DFT results

crystal	symmetry	system	theory	remark	result
Nb<sub>2</sub>CSb	#166	(11-20)-oriented surface, 11.4 Å film	DFT (r2SCAN)	-	surface energy 1.92 J/m²
SrTiO3	R-3c	neutral O vacancy, 40-atom cell	B3LYP	doubtful	net spin moment of the cell 2 μB
Ni<sub>3</sub>Ge<sub>2</sub>	#166	-	r²SCAN+rVV10	-	volume 12.8 Å³ per atom
V<sub>3</sub>CoNi<sub>2</sub>	#123	(110)-oriented surface, 8.9 Å film	DFT (r2SCAN)	-	mean distance to the nearest neighbour 2.435 Å; distance between the film's outermost nuclei 7.115 Å; shortest distance between two atoms 2.370 Å
CoTeS	#156	freestanding sheet, 2 layers	DFT (LDA)	-	density of states within about 0.2 eV of the Fermi level 0.577 states/eV per atom
Pt<sub>3</sub>S<sub>2</sub>Se<sub>2</sub>Te<sub>2</sub>	#156	N<sub>Se</sub> (site 1 of 2), 1 in 8	r²SCAN+D3(BJ)	-	density of states within about 0.4 eV of the Fermi level 0.241 states/eV per atom
ScPt3Al2	P63/mmc	(10-10) surface, 7.4 Å film	hybrid DFT (HSE06)	-	density of states within about 0.2 eV of the Fermi level 0.575 states/eV per atom
L21 MnRu<sub>2</sub>Ga	-	-	PBEsol+DMFT	not the ground state	largest lasting moment of a d shell in the paramagnet 2.846 μB; largest instantaneous moment of a d shell 3.170 μB